Formula & Space group & Case & measured & Method & Remark & Result \\
\hline
CdSnSCl2 & Cmcm & Se_{Cl} center, 1/12 substitution & undoped CdSnSCl2 (orthorhombic): band gap = 2.87 eV & HSE06 & - & calculated widest gap near the Fermi level 2.516 eV; calculated gap between filled and empty levels 0.141 eV; net spin moment of the cell 1 μB; largest spin moment on one atom 0.205 μB \\
Cd$_3$AlGa$_2$Bi$_3$Te$_3$ & No. 8 & - & - & HSE06 & - & energy of mixing from CdAlBiTe and CdGaBiTe in the R3m structure 1.242 meV/atom \\
Ti$_6$NbMoCo$_4$ & No. 139 & - & - & MACE-MPA-0 (machine-learned potential) & - & formation energy -0.3 eV/atom \\
Nb$_2$MoGa$_2$ & No. 127 & (101) face, film thickness 6.2 Å & - & GGA-PBEsol & - & surface energy 2.5 J/m2 \\
Fe2Co2PtNi3 & Pmm2 & neutral Pt vacancy, 32-atom cell & - & r2SCAN+rVV10 & - & density of states within about 0.4 eV of the Fermi level 0.642 states/eV per atom; spin polarisation near the Fermi level -58.34 %; net spin moment of the cell 48.47 μB; largest spin moment on one atom 3.260 μB \\
MgCuInTe$_3$ & No. 8 & (010) face, film thickness 6.6 Å & - & LDA & - & ionization potential 5.1 eV \\
Mg$_{12}$PdIn$_3$ & No. 123 & neutral boron in an interstitial position, 32 atoms/cell & - & rMS-RPBEl & - & density of states within about 0.4 eV of the Fermi level 0.402 states/eV per atom \\
Ti5Sn3 & P63/mcm & K substituting for Ti (15-fold site), 1 in 20 & - & LDA & doubtful: it includes the strain energy of another functional's geometry & substitution energy 2.9 eV \\
double perovskite barium dysprosium niobate & - & - & a = 8.453 Å & GGA-PBEsol & - & lattice constant a 8.413 Å \\
MoPt$_2$Ag & No. 123 & (110) face, film thickness 7.9 Å & - & GGA-PBEsol & - & density of states within about 0.2 eV of the Fermi level 0.761 states/eV per atom \\
Mo$_2$SSe$_2$Te & - & antimony at the selenium position (site 2 of 2) in a sheet, sublattice concentration 1/12 & - & r2SCAN+D3(BJ)-ATM & - & substitution energy 2.1 eV \\
SrHSBr & P63mc & (11-20) surface, 9.3 Å film & - & GGA-PBEsol & - & calculated band gap 3.6 eV \\
AlBiS$_2$ & No. 13 & (010) face, film thickness 10.5 Å & - & r²SCAN & - & mean distance to the nearest neighbour 2.445 Å; distance between the film's outermost nuclei 9.136 Å; shortest distance between two atoms 2.265 Å \\
Ba6Pd2Zn & P-31m & - & - & MACE-MPA-0 (machine-learned potential) & - & shear modulus (Hill average) 6.89 GPa; Young's modulus (Hill average) 17.79 GPa; elastic constant C11 25.18 GPa; elastic constant C12 10.92 GPa; elastic constant C13 9.14 GPa; elastic constant C33 20.38 GPa \\
Hf$_4$MoPd & No. 123 & - & - & rev-vdW-DF2 & - & density of states within about 0.2 eV of the Fermi level 1.256 states/eV per atom \\
MgCd$_2$S$_3$ & No. 36 & - & - & r2SCAN+D3(BJ) & - & volume 24 Å³/atom \\